Computed values

crystal & space group & system & method & remark & result \\
\hline
CSi7 & Pm, monoclinic & - & DFT-PBEsol & - & mean bond length between the C site and its 4 nearest neighbours 2.004 Å \\
K3TeO3F3 & R3, rhombohedral & - & MS0 & - & CBM effective mass 0.82 m₀ \\
full-Heusler SnRu2Ti & - & - & DFT-r2SCAN & - & bulk modulus B0 227 GPa \\
AuNiIrBa & R3m, rhombohedral & - & DFT (LDA) & - & enthalpy of formation -0.11 eV/atom \\
AuFe2C & C2/m, monoclinic & - & DFT-r2SCAN & doubtful: two programs disagree under PBEsol & maximum phonon frequency at Γ (simulation cell) 661.1 1/cm \\
InNaRb2F6 & I4/m, tetragonal & +1.2% biaxial strain in the (110) plane & DFT-PBEsol & - & E_strained − E_unstrained 1.157 meV atom⁻¹; average in-plane stress (tensile positive) 0.915 GPa \\
In3NiCo2 & P4/mmm, tetragonal & - & HISS & - & D(E) averaged from about 0.4 eV below to about 0.4 eV above EF 0.217 states/eV per atom; spin polarization around the Fermi energy -12.78 %; maximum site-projected spin moment 1.947 μB \\
NiO2F2 & P-1, triclinic & - & rVV10 & - & bulk modulus B0 36 GPa \\
MgCaLi2Br4Cl2 & P1, triclinic & +1% uniaxial strain along [010] & DFT-HSE06 & - & computed VBM–CBM gap 5.82 eV \\
ordered In0.2Ga0.8P & R3m, rhombohedral & - & DFT-PBEsol & doubtful & static dielectric constant κ 13.1 \\
Be3HgS2Se2 & Pmm2, orthorhombic & - & DFT-PBEsol & - & enthalpy of formation -0.70 eV/atom \\
ordered LiBa0.5Ca0.5Sb & P-3m1, trigonal & - & DFT-HSE06 & - & computed minimum direct energy gap 1.369 eV \\
SrO3 & Aea2, orthorhombic & +4.5% shear strain between [100] and [010] & r2SCAN+D4 & - & static dielectric constant κ 8.9 \\
zinc blende CoN & - & at 6 GPa & MACE-MPA-0 (machine-learned potential) & - & volume per atom 9.1 Å³ per atom \\
ZnSeSC2O6F6 & R3, rhombohedral & - & DFT (LDA) & - & CBM effective mass 1.12 m₀ \\
HfAuAg2 & I4/mmm & - & PET-OMat-S (machine-learned potential) & - & elastic stiffness coefficient c44 61.06 GPa; ν_VRH 0.382; vL (polycrystal) 3.565 km s⁻¹; transverse acoustic velocity vT in polycrystalline form 1.558 km s⁻¹; Debye temperature derived from elastic moduli 198.8 K \\